With r²SCAN, we obtain for orthorhombic CuNbSi (Pnma) a L* value of 76, a CIELAB a* (+ red, − green) of 0.00, a CIELAB b* of 1 and a CIELAB chroma C* of 1.
With r²SCAN, we obtain for monoclinic Ag5Ga2Mg5 (C2/m) a L* value of 89, a CIELAB a* (+ red, − green) of 0.00, a CIELAB b* of -1 and a CIELAB chroma C* of 1.
Calculations on tetragonal AlMo4Nb5 (P4/mmm) with r²SCAN yield a L* value of 82, a CIELAB a* (+ red, − green) of 0.00, a CIELAB b* of 3 and a CIELAB chroma C* of 3.
Calculations on orthorhombic GaNiYb (Pnma) with r²SCAN yield a L* value of 80, a CIELAB a* (+ red, − green) of 0.00, a CIELAB b* of 1 and a CIELAB chroma C* of 1.
With r²SCAN, we obtain for tetragonal Ag2AuBi (P4/mmm) a L* value of 85, a CIELAB a* (+ red, − green) of 0.00, a CIELAB b* of 6 and a CIELAB chroma C* of 6.
Calculations on Nb6InSn (Amm2) with r²SCAN yield a L* value of 78, a CIELAB a* (+ red, − green) of 2, a CIELAB b* of 2 and a CIELAB chroma C* of 2.
With r²SCAN, we obtain for NiPdGaAl (P4mm) a L* value of 68, a CIELAB a* (+ red, − green) of 4, a CIELAB b* of -3 and a CIELAB chroma C* of 5.
Calculations on orthorhombic I4LiTe (Cccm) with r2SCAN+rVV10 yield a L* value of 77, a CIELAB a* (+ red, − green) of -2, a CIELAB b* of 11 and a CIELAB chroma C* of 12.
Calculations on La2Zn3Ga (Fmmm) with r²SCAN yield a L* value of 78, a CIELAB a* (+ red, − green) of -1, a CIELAB b* of 1 and a CIELAB chroma C* of 1.
Calculations on tetragonal ordered LaIn0.75Ga0.25 (P4/mmm) with r²SCAN yield a L* value of 83, a CIELAB a* (+ red, − green) of -4, a CIELAB b* of 2 and a CIELAB chroma C* of 5.
Calculations on tetragonal Ga5IrSc (P4/mmm) with r²SCAN yield a L* value of 79, a CIELAB a* (+ red, − green) of -2, a CIELAB b* of 4 and a CIELAB chroma C* of 4.
Calculations on TiNbS4 (P2/m) with r2SCAN+rVV10 yield a L* value of 67, a CIELAB a* (+ red, − green) of 0.00, a CIELAB b* of 23 and a CIELAB chroma C* of 23.
Calculations on rhombohedral Au2CuPt (R3m) with r²SCAN yield a L* value of 83, a CIELAB a* (+ red, − green) of 1, a CIELAB b* of 5 and a CIELAB chroma C* of 5.
Calculations on tetragonal AlAu3La2Zn4 (P-4m2) with r²SCAN yield a L* value of 80, a CIELAB a* (+ red, − green) of 1, a CIELAB b* of 7 and a CIELAB chroma C* of 7.
Calculations on La3Rh7Zn2 (R-3m) with r²SCAN yield a L* value of 81, a CIELAB a* (+ red, − green) of -1, a CIELAB b* of 4 and a CIELAB chroma C* of 4.
With r²SCAN, we obtain for orthorhombic Pt4RhW (Pmmm) a L* value of 86, a CIELAB a* (+ red, − green) of 0.00, a CIELAB b* of 1 and a CIELAB chroma C* of 1.